Computed values

Calculations on neutral Si–N hydrolysis of Si(NH2)2(OH)-NHSiH3 (Si3N4 cluster model) in water (no further explicit solvent waters, etchant at 1 M, associative pathway) with ωB97M-V/C-PCM//B3LYP-D4 (remark: this method missed its lab check; probably overstates the barrier, as another protonated group would leave first; ωB97M-V's Si-N barriers are far below those from measured etch rates) yield a Gibbs free energy of activation ΔG‡ at 25 °C for the greatest climb from the reactants or any previously reached minimum of 107.3 kJ mol⁻¹ and a log10(k_Eyring/s⁻¹) per bond at 25 °C in pure water of -6.0.
Calculations on the breaking of the In-P bond in a cluster model of InP, In(OH)2(H2O)-PH2, on reaction with HBr in the aqueous phase (with 3 extra waters treated explicitly, 1 mol L⁻¹ preassembled etchant, metal first coordinates the incoming group) with PBE0-D3(BJ)/SMD//B3LYP-D4 (remark: this method missed its lab check; the metal has fewer neighbors than in many solids, so may react far more easily than its film; the metal may hold too few waters; ωB97M-V's barriers on metals are below measured ones) yield a Gibbs free energy of activation ΔG‡ at 25 °C for the greatest climb from the reactants or any previously reached minimum of 76.6 kJ mol⁻¹ and a log10(k_Eyring/s⁻¹) per bond at 25 °C with 1 mol/L pre-associated etchant of -0.6.
With LC-ωPBE-D3(BJ)/SMD//B3LYP-D4, we obtain for the aqueous oxidation of the Si-H bond of Si-H on the dimer of a nine-atom cage cut from Si(100) and capped with H (a cluster model of silicon) by H2O2 with HF (3 extra explicit H2O, preassociated etchant at 1 mol/L, concerted oxidation) (remark: this method missed its lab check) a Gibbs free energy of activation ΔG‡ at 25 °C for the greatest climb from the reactants or any previously reached minimum of 158.8 kJ mol⁻¹ and a log10(k_Eyring/s⁻¹) per bond at 25 °C with 1 mol/L pre-associated etchant of -15.0.
Calculations on the cleavage of the Si–N bond in the silicon nitride model cluster Si(NHSiH3)2(NH2)-NH2 by aqueous HF2⁻ in the presence of NH4⁺ (reactants plus 3 explicit H2O, preformed etchant complex conc. 1 M, associative mechanism) with ωB97M-V/C-PCM//B3LYP-D4 (remark: this method missed its lab check; ωB97M-V's Si-N barriers are far below those from measured etch rates) yield a ΔG‡ at 25 °C (maximum rise in G from the reactants or any prior on- or off-path minimum) of 41.5 kJ mol⁻¹ and a log10(k_Eyring/s⁻¹) per bond at 25 °C with 1 mol/L pre-associated etchant of 5.5.